Q: What does the study of adsorption in HSE06 (starting from r2SCAN+rVV10's structures) give for the (001) surface of FeC3O3S [P-1]?
A: The adsorption energy E_ads of H at the HSE06 level is 0.60 eV.

Q: What does the study of adsorption in HSE06 (starting from r2SCAN+rVV10's structures) give for Bi2Sn3Te6(0001) surface [R-3m]?
A: The adsorption energy E_ads of H at the HSE06 level is 1.25 eV.

Q: What does the study of adsorption in HSE06 (starting from r2SCAN+rVV10's structures) give for Gd3MgO(1 0 0) surface [Pm-3m] (remark: on one of two sides that nearly tie)?
A: The adsorption energy E_ads of H at the HSE06 level is -0.75 eV.

Q: What does the study of adsorption in HSE06 (starting from r2SCAN's structures) give for Ge2Hf2Zr(3 1 1) surface [Cmmm]?
A: The adsorption energy E_ads of H at the HSE06 level is -1.36 eV, the OH adsorption energy (HSE06) is -2.476 eV and the HSE06 adsorption energy of H relative to that of OH is 1.11 eV.